First-principles data

## Ba6Sr4O (space group P-4)
r²SCAN results
calculated band gap: 0.00 eV

## HgZn$_2$Br$_6$ (space group C2/m, #12)
r²SCAN+rVV10 results
calculated band gap: 3.13 eV

## SnO (space group Pmn2$_1$, #31)
DD-r²SCANH with spin-orbit coupling results
calculated band gap: 2.42 eV
experiment: SnO (P4/nmm): band gap = 0.7 eV (indirect, approximate)

## TaMoOsP$_2$ (space group P6$_3$mc, #186)
GGA-PBE results
calculated band gap: 0.00 eV